Calculated properties

ScMnPd<sub>2</sub> (Fm-3m, #225) / r2SCAN meta-GGA / mean atomic volume: 16 Å3/atom
AuSn<sub>2</sub>SeS<sub>3</sub> (R-3m, #166) / r2SCAN+rVV10 / zz component of the Se electric-field-gradient tensor in its principal axis system: -8.27 ×10²¹ V/m² / η of the EFG at Se: 0.00 / zz component of the S electric-field-gradient tensor in its principal axis system: -4.98 ×10²¹ V/m² / η of the EFG at S: 0.43 / absolute value of the nuclear quadrupole coupling constant of sulfur: 8.36 MHz / frequency of the uppermost S NQR line: 4.31 MHz
Mg5Rh3 (I4/mmm) / r2SCAN meta-GGA / number of electrons in occupied 4d states per Rh atom: 8.9 / occupied Rh 4d band centre relative to E<sub>F</sub>: -1.99 eV
Ac<sub>2</sub>ZrN<sub>2</sub>S<sub>2</sub> (I4/mmm, #139) / r2SCAN meta-GGA / zz component of the N electric-field-gradient tensor in its principal axis system: -3.91 ×10²¹ V/m² / η of the EFG at N: 0.58 / absolute value of the nuclear quadrupole coupling constant of nitrogen: 1.93 MHz / frequency of the uppermost N NQR line: 1.73 MHz / zz component of the S electric-field-gradient tensor in its principal axis system: 0.66 ×10²¹ V/m² / η of the EFG at S: 0.00
Ba<sub>4</sub>TiIrO<sub>8</sub> (Cmmm, #65) / HSE06 hybrid DFT / calculated direct gap E<sub>g</sub>^dir: 1.40 eV
Li<sub>3</sub>LaAs<sub>2</sub> (P-3m1, #164) / r2SCAN shifted to the HSE06 gap / calculated onset–gap separation (E<sub>onset</sub> − E<sub>gap</sub>): 0.52 eV / absorption threshold for vertical transitions at α = 10 μm⁻¹: 1.65 eV / direct absorption coefficient at 589 nm: 21 per μm / theoretical maximum power conversion efficiency of a 0.5 μm thick solar cell from direct absorption: 17.3 %
Cs<sub>2</sub>MoBr<sub>5</sub>Cl (Fmm2, #42) / r2SCAN+U+rVV10 / valence-band separation E<sub>v1</sub> − E<sub>v2</sub> within the VBM spin channel: 0.01 eV
SrScGa4 (P6/mmm) / r2SCAN meta-GGA / NN Ga–Ga separation: 2.42 angstrom / shortest Sc–Ga bond length: 3.04 angstrom / shortest Sr–Ga bond length: 3.46 angstrom
Ag5CuCl8 (I-4) / r2SCAN+U+rVV10 / zz component of the Cu electric-field-gradient tensor in its principal axis system: -12.4 ×10²¹ V/m² / η of the EFG at Cu: 0.00 / absolute value of the nuclear quadrupole coupling constant of copper: 66.0 MHz / frequency of the uppermost Cu NQR line: 33.0 MHz
Cs2(SH)I (P21/m) / r2SCAN+rVV10 / number of electrons in occupied 5p states per Cs atom: 6.0 / occupied Cs 5p band center relative to the valence band maximum: -7.68 eV / number of electrons in occupied 1s states per H atom: 0.9 / occupied H 1s band center relative to the valence band maximum: -7.52 eV / number of electrons in occupied 3p states per S atom: 5.0 / occupied S 3p band center relative to the valence band maximum: -0.97 eV
La2Au2Ga (P4/mbm) / r2SCAN meta-GGA / formation energy per atom: -0.8 eV/atom
Sc<sub>6</sub>IrSe<sub>2</sub> (P-62m, #189) / r2SCAN meta-GGA / reflectivity for light of wavelength 450 nm: 36 % / reflectivity for light of wavelength 550 nm: 53 % / reflectivity for light of wavelength 633 nm: 59 % / reflectivity for light of wavelength 650 nm: 60 %
NiPdGaF<sub>6</sub> (C2/c, #15) / r2SCAN+U / 46 component of the elastic stiffness tensor in Voigt notation: -2.9 GPa
SrLaAu4 (Immm) / r2SCAN meta-GGA / real part of the relative permittivity at 633 nm: -5.2 / imaginary part of the dielectric function at 633 nm: 11
Rh<sub>7</sub>Sn (Fm-3m, #225) / r2SCAN meta-GGA / g(E<sub>F</sub>): 0.91 per eV per atom
Au<sub>2</sub>Sb<sub>3</sub> (R-3m, #166), antimony-121 Mössbauer spectra / r2SCAN+rVV10 / mean isomer shift δ with respect to InSb: -2.12 mm/s
hexagonal barium zirconium selenide (P6<sub>3</sub>/mmc, #194) / r2SCAN+rVV10 (remark: elastically unstable) / 11 component of the elastic stiffness tensor in Voigt notation: 79.6 GPa / 12 component of the elastic stiffness tensor in Voigt notation: 30.9 GPa / 13 component of the elastic stiffness tensor in Voigt notation: 14.3 GPa / 33 component of the elastic stiffness tensor in Voigt notation: 102 GPa / 44 component of the elastic stiffness tensor in Voigt notation: -13.5 GPa
Pd<sub>9</sub>CuIn<sub>2</sub> (P4/mmm, #123) / r2SCAN meta-GGA / g(E<sub>F</sub>): 0.79 per eV per atom
Sr<sub>8</sub>Sb<sub>5</sub>Te (I-4, #82) / r2SCAN+rVV10 / ⟨q<sub>Bader</sub>⟩(Sr): 1.38 e / ⟨q<sub>Bader</sub>⟩(Sb): -1.91 e / ⟨q<sub>Bader</sub>⟩(Te): -1.52 e
Ca<sub>5</sub>Mn<sub>4</sub>O<sub>9</sub> (Cm, #8) / r2SCAN+U shifted to the HSE06 gap / absorption threshold for vertical transitions at α = 1 μm⁻¹: 4.48 eV / calculated onset–gap separation (E<sub>onset</sub> − E<sub>gap</sub>): 0.60 eV / absorption threshold for vertical transitions at α = 10 μm⁻¹: 5.47 eV / direct absorption coefficient at 589 nm: 0.00 per μm / theoretical maximum power conversion efficiency of a 0.5 μm thick solar cell from direct absorption: 0.0 %
SrGa<sub>3</sub>CmO<sub>7</sub> (Cmm2, #35) / r2SCAN meta-GGA / number of electrons in occupied 4s states per Ga atom: 0.5 / occupied Ga 4s band center relative to the valence band maximum: -5.44 eV / number of electrons in occupied 4p states per Ga atom: 0.8 / occupied Ga 4p band center relative to the valence band maximum: -3.28 eV / Cm 6d orbital occupancy per atom: 1.1 / ε_6d − E<sub>VBM</sub> (Cm, occupied states): -2.63 eV
NiCo<sub>5</sub>Te<sub>12</sub> (C2/m, #12) / r2SCAN+rVV10 / zz component of the Ni electric-field-gradient tensor in its principal axis system: 1.39 ×10²¹ V/m² / η of the EFG at Ni: 0.05 / absolute value of the nuclear quadrupole coupling constant of nickel: 5.43 MHz / frequency of the uppermost Ni NQR line: 2.72 MHz
MgRh2Sn4 (R-3m) / r2SCAN meta-GGA / shortest Rh–Sn bond length: 2.71 angstrom / shortest Mg–Rh bond length: 2.72 angstrom
YAu<sub>2</sub>Ga<sub>2</sub> (I4/mmm, #139) / r2SCAN meta-GGA / calculated band-gap energy (incl. SOC): 0.00 eV